Calculated properties

Within optB86b-vdW on r²SCAN geometries, solute Al atoms in zirconium disilicide (ZrSi₂) (space group Cmcm, no. 63) (rich limits set by the pure elements or spontaneous vacancies, ignoring other compounds) (remark: the same calculation in r2SCAN missed its lab check) is found to have an equilibrium activation energy of diffusion by Si vacancies, from its most stable site (Zr-rich) of 1.22 eV and an equilibrium activation energy of diffusion by Si vacancies, from its most stable site (Si-rich) of 2.22 eV.

Within RPBE, an O vacancy near the interface of SiO2 on GaN(1-100) (0.7 Å into the amorphous SiO2 from interface 1, total charge 0, reaction: the O vacancy + H2 → 2 H on its cations) (remark: one path at one site in one model; an end point may not be fully relaxed; the path dips below its end; the end differs between HSE06 and r2SCAN; not checked against measurements) is found to have a reaction energy (final less initial state) of 1.10 eV.